Mobile holes (h⁺) in tetragonal Y4Na5Si4O16F (I-4) was studied in r2SCAN+SOC (remark: The holes are so heavy that they may hop rather than move in bands, which the calculation assumes), where its highest power factor over relaxation time (300 K) equals 9.2 ×10¹⁰ W/(m K² s), its highest power factor over relaxation time (600 K) equals 12 ×10¹⁰ W/(m K² s) and its highest power factor over relaxation time (900 K) equals 12 ×10¹⁰ W/(m K² s).

tetragonal SnSr4S5 (I4) (temperature: 300 K) was studied in r2SCAN+rVV10, where its frequency below which heat is carried in 100 nm grains (50%) equals 78 cm-1 and its frequency below which heat is carried in 100 nm grains (90%) equals 151 cm-1.

Within r2SCAN+U, FeV(P2O7)2 (P1) (remark: without LO-TO splitting) is found to have a highest zone-center phonon frequency of 1249 cm-1.

BaTmFe4O7 (P21) was studied in r2SCAN+U and HSE06 (remark: signs depend on the cell's orientation), where its piezoelectric strain coefficient (d14) equals -4.8 pC/N, its piezoelectric strain coefficient (d16) equals 12.6 pC/N, its piezoelectric strain coefficient (d21) equals 5.2 pC/N, its piezoelectric strain coefficient (d22) equals -0.2 pC/N, its piezoelectric strain coefficient (d23) equals -4.9 pC/N and its piezoelectric strain coefficient (d25) equals -12.3 pC/N.

Holes in CaAgP (P-62m) was studied in r2SCAN+SOC (remark: The undoped crystal's own electrons and holes change the coefficient by 10 μV/K or more up to 10¹⁸ per cm³ at 300 K, up to 10¹⁹ at 600 K and up to 10¹⁹ at 900 K, and the second set's often at heavier doping and lower temperature too. Those values hang on the gap, and on giving electrons and holes the same relaxation time. r2SCAN usually makes a gap too narrow. HSE06 gives these bands a gap of 0.18 eV), where its Seebeck coefficient at 300 K (doping 1e+18 per cm³) equals 56 μV/K, its Seebeck coefficient at 300 K (doping 1e+19 per cm³) equals 91 μV/K and its Seebeck coefficient at 300 K (doping 1e+20 per cm³) equals 36 μV/K.

Electrons in ZnSnSbAs (R3m) was studied in HSE06+SOC, where its highest power factor over relaxation time (300 K) equals 7.3 ×10¹⁰ W/(m K² s), its highest power factor over relaxation time (600 K) equals 21 ×10¹⁰ W/(m K² s) and its highest power factor over relaxation time (900 K) equals 38 ×10¹⁰ W/(m K² s).

monoclinic Cs3BAs2 (C2/c) (temperature: 300 K) was studied in r2SCAN+rVV10, where its frequency below which heat is carried in 100 nm grains (50%) equals 24 cm-1 and its frequency below which heat is carried in 100 nm grains (90%) equals 64 cm-1.

monoclinic Ti6O13H2 (C2/m) was studied in r²SCAN, where its mean on site force constant (Ti) equals 393 N/m, its mean on site force constant (O) equals 252 N/m and its mean on site force constant (H) equals 256 N/m.

K2ZnBr4 (P21) was studied in r2SCAN and r2SCAN+rVV10, where its electronic permittivity equals 2.80, its ionic permittivity equals 3.38, its refractive index equals 1.67, its birefringence equals 0.008, its reflectance below the gap equals 0.064 and its electronic polarisability equals 20.1 Å³ per formula unit.

Within r2SCAN+SOC, mobile holes (h⁺) in cubic RhSbSe (P213) (remark: The undoped crystal's own electrons and holes change the coefficient by 10 μV/K or more up to 10¹⁹ per cm³ at 900 K, and the second set's often at heavier doping and lower temperature too. Those values hang on the gap, and on giving electrons and holes the same relaxation time. r2SCAN usually makes a gap too narrow. HSE06 gives these bands a gap of 1.13 eV) is found to have a Seebeck coefficient at 900 K (doping 1e+18 per cm³) of 303 μV/K, a Seebeck coefficient at 900 K (doping 1e+19 per cm³) of 478 μV/K, a Seebeck coefficient at 900 K (doping 1e+20 per cm³) of 324 μV/K and a Seebeck coefficient at 900 K (doping 1e+21 per cm³) of 144 μV/K.

Within r2SCAN+SOC, mobile holes (h⁺) in hexagonal HgS (P63/m) (remark: The undoped crystal's own electrons and holes change the coefficient by 10 μV/K or more up to 10¹⁸ per cm³ at 300 K, up to 10¹⁹ at 600 K and up to 10²⁰ at 900 K, and the second set's often at heavier doping and lower temperature too. Those values, of which some even have their sign reversed, hang on the gap, and on giving electrons and holes the same relaxation time. r2SCAN usually makes a gap too narrow. HSE06 gives these bands a gap of 0.67 eV) is found to have a Seebeck coefficient at 600 K (doping 1e+18 per cm³) of -16 μV/K, a Seebeck coefficient at 600 K (doping 1e+19 per cm³) of 166 μV/K, a Seebeck coefficient at 600 K (doping 1e+20 per cm³) of 127 μV/K and a Seebeck coefficient at 600 K (doping 1e+21 per cm³) of 26 μV/K.

Within r2SCAN+rVV10, Ba2YScS5 (Cmc21) (at 600 K) is found to have a lattice thermal conductivity within one 100 nm grain (a) of 1.4 W/(m K), a lattice thermal conductivity within one 100 nm grain (b) of 0.93 W/(m K) and a lattice thermal conductivity within one 100 nm grain (c) of 0.67 W/(m K).

Within r²SCAN, tetragonal Ta3B2 (P4/mbm) is found to have a superconducting temperature at other mu star (0.10) of 0.00 K and a superconducting temperature at other mu star (0.16) of 0.00 K.

Within r²SCAN, tetragonal MgAgPO4 (I-4) (remark: signs depend on the cell's orientation) is found to have a piezoelectric stress coefficient (e14) of -0.17 C/m², a piezoelectric stress coefficient (e15) of 0.01 C/m², a piezoelectric stress coefficient (e31) of 0.13 C/m² and a piezoelectric stress coefficient (e36) of -0.27 C/m².

cubic Laves phase Ir2Y was studied in r²SCAN, where its resistivity rise at 300 K equals 0.35 % per K, its resistivity at 77 K equals 14 μΩ cm, its resistivity of 8nm wire along best of three axes at 300 K equals 110 μΩ cm, its current weighted mean free path at 300 K equals 3.7 nm, its Drude lifetime at 300 K equals 10 fs and its electronic thermal conductivity by Wiedemann Franz at 300 K equals 10 W/(m K).

Within r2SCAN+U, tetragonal CeSF (P4/nmm) (remark: without LO-TO splitting) is found to have a highest zone-center phonon frequency of 343 cm-1.